Computed values

Compound	Space group	Method	Protactinium 6d density of states at the Fermi energy per eV per protactinium atom	Protactinium 5f density of states at the Fermi energy per eV per protactinium atom	Ruthenium 4d density of states at the Fermi energy per eV per ruthenium atom	Gold 5d density of states at the Fermi energy per eV per gold atom
PaRu₂Au	P4/mmm	r²SCAN	0.23	0.30	0.95	0.25